First-principles data

crystal, space group, system, functional, average outward breathing displacement of the defect's nearest neighbours [Å], maximum displacement of a host atom from its unrelaxed position [Å]
SnGe7, P-4m2, "neutral Ge vacancy (site 4 of 4), 32-atom cell", r2SCAN, -0.276, 0.296
YRhPt, "Imma, no. 74", "V_Rh⁰, 36-atom supercell", r2SCAN, -0.049, 0.070
Ti₂FeIr, "P4/mmm, no. 123", "V_Fe⁰, 32-atom supercell", PBEsol, -0.046, 0.046
Al₄PAsSb₂, "P3m1, no. 156", "V_Al⁰ (next to 3 P and 1 Sb), 32-atom supercell", r2SCAN, 0.059, 0.441